Simulation summary

[r²SCAN+rVV10] 1T-germanium disulphide(0001) surface in P-3m1: valence band maximum below the vacuum level = 6.70 eV
[DFT-HSE06] Ag5Hg4P8Cl5 in C2/m: computed band gap = 1.95 eV